BaCdPoO (P6$_{3}$mc) by r2SCAN+rVV10 => ab-plane effective electron mass 0.12 m0, m$_{e}$* along c 0.26 m0
Li$_{2}$BiSbTe$_{4}$ (P2/m) by r2SCAN+rVV10 => m*$_{h}$,∥c 0.57 m0, b-axis hole mass m$_{h}$,b 0.62 m0, hole effective mass perpendicular to the bc plane 0.69 m0
Li$_{2}$PbGeBr$_{6}$ (R3) by r2SCAN shifted to the HSE06 gap with spin–orbit coupling => n(0) 2.17, high-frequency relative permittivity 4.69, real part of the complex refractive index at 589 nm 2.29, Δn(λ → ∞) 0.022, birefringence (λ = 589 nm) 0.029, Abbe number V$_{d}$ 11
antiperovskite La3InN (Pm-3m) by r2SCAN+rVV10 => unscreened intraband plasma energy 3.18 eV, first (lowest) plasmon energy 10.99 eV, plasmonic figure of merit −ε′/ε″ at 633 nm 0.26, fraction of incident sunlight absorbed by an opaque specimen 47 %, visible light transmission (VLT) through a 10 nm film 32 %, average interband dielectric loss factor ε″ over the 800–2500 nm band 21
NiAl$_{2}$Br$_{8}$ (C2/c) by r2SCAN+U+rVV10 => net spin moment 0.00 μ_B/atom
La$_{3}$Ag$_{2}$Au (P4/mmm) by r2SCAN meta-GGA => reflectance (λ = 450 nm) 46 %, reflectance (λ = 550 nm) 61 %, reflectance (λ = 633 nm) 52 %, reflectance (λ = 650 nm) 52 %
NiFeF$_{4}$ (Pnc2) by r2SCAN+U => electron effective mass along a 8.5 m0, m$_{e}$* along c 9.4 m0, electron effective mass along b 11 m0
Y$_{2}$Pt$_{3}$AuSn$_{4}$ (P$\bar{4}$m2) by r2SCAN meta-GGA => DOS at E$_{F}$ 0.37 per eV per atom